{"formula": "amorphous InGaZnO4 of low density (4.75 g/cm³)", "case": "O atom (bonded to 1 In and 2 Zn; 3.83 Å from the defect) at an O vacancy holding one H (charge +1; as H on metal; the missing O was bonded to 1 In, 1 Ga and 2 Zn; nearest metals Zn at 1.7 Å, Zn at 1.9 Å, Ga at 2.2 Å, In at 2.5 Å and Zn at 3.1 Å)", "xc": "r²SCAN", "remark": "such values missed their lab check; a learned potential made the glass", "¹⁷O NMR quadrupolar coupling parameter C_Q [MHz]": -3.74, "EFG tensor asymmetry": 0.56}